Calculated properties

When rutile TiO2 ((101) film clamped to the lattice of SnO2, space group Pc, the ideal rutile cell's axes) is calculated with DFT (PBEsol) (remark: not checked against measurements), the lattice parameter along the a axis is 4.754 Å, the unit cell parameter b is 4.769 Å, the cell length c is 2.929 Å, the V/Z is 33.12 Å³ and the maximum lattice angle deviation from 90° is 3.9 degrees. When ethanethiol adsorbed on clean (0001) facet of Ru (in-plane cell area 1.01 nm², pressure of the gas 10 Pa) is calculated with transition-state theory on optB88-vdW//r2SCAN+rVV10 (remark: not checked against measurements), the log10 of the equilibrium fractional coverage by the intact molecule at 250 °C, ignoring reactions is 0.0. We ran LAK on r2SCAN geometries on a Zn atom (bonded to 4 O at 1.96 to 2.05 Å) in amorphous InGaZnO4 (cooled at 3 K/ps) (defect-free, quenched sample 4) (remark: such values missed their lab check; a learned potential made the glass) and found that its ⁶⁷Zn C_Q is -22.6 MHz. We ran r2SCAN+rVV10 on the reaction [C5H4N]* + Hf(NMe2)4 → NMe2* + [C5H4N]Hf(NMe2)3* (Hf(NMe2)4 = tetrakis(dimethylamido)hafnium) at a full inhibitor layer of pyridine (bound by pyridine → C5H4N* + ½ H2; 4.6 per nm²), less one molecule per cell, on clean (110) facet of Mo (1.54 nm² of surface per supercell) (remark: not checked against measurements; from a constrained structure, not a true saddle) and found that its transition-state energy relative to the separated reactants is 0.64 eV and its barrier height measured from the adsorbed state is 1.37 eV.